Calculated properties

When Al4GeHfO10 (Amm2) is calculated with r²SCAN+D3(BJ)-ATM, the calculated energy gap is 4.81 eV. We ran BEEF-vdW on Zn3TiRh4 (P4/mmm) (using the Al3TiRh4 cell parameters) and found that its DOS within ~0.2 eV of E_F is 0.387 states/eV per atom. We ran RS-DDH+SOC on Mo3WO12 (P1) and found that its calculated direct band gap is 3.276 eV. When In2HfN2 (R-3m) is calculated with rVV10, the polycrystalline shear modulus in the Voigt-Reuss-Hill approximation is 19.61 GPa, the VRH Young's modulus is 52.00 GPa, the C11 is 173.2 GPa, the C12 is 73.66 GPa and the C13 is 10.57 GPa. When Ti4InSnC2 (P-6m2) is calculated with r2SCAN meta-GGA, the DOS within ~0.2 eV of E_F is 0.358 states/eV per atom. We ran PET-OMat-S (machine-learned potential) on ScGe2 (Cmcm) (+1% biaxial strain in the (001) plane) and found that its total energy per atom referenced to zero strain is 1.535 meV/atom and its average in-plane stress (tensile positive) is 1.346 GPa. When RbSi (P3m1) is calculated with vdW-DF, the calculated energy gap is 0.00 eV. When CsCuSe (Cmcm) (under uniaxial strain of +2.4% in the [100] direction) is calculated with r2SCAN meta-GGA, the longest Se bond length in the first coordination shell is 2.268 Å and the mean lateral strain ε_lat is -0.578 %.